DFT results

- monoclinic PbAl2TiO6 [C2/c], (001) slab, 5.5 Å film: DFT-HSE06 surface formation energy 0.74 J m⁻²
- cubic ZrPtNi4 [F-43m], neutral Ni on the Pt site (Ni_Pt), 24-atom cell: PBEsol+DMFT largest lasting magnetic moment of any d shell in the paramagnetic regime 0.439 μB, largest instantaneous d-shell moment m_inst 1.045 μB
- rhombohedral Ga2Al2NP3 [R3m]: mBEEF electron band mass 0.17 m0
- monoclinic NaMgLaTeO6 [P21/m]: DD-r²SCANH calculated largest gap near EF 5.787 eV, calculated ε(lowest unoccupied) − ε(highest occupied) 5.787 eV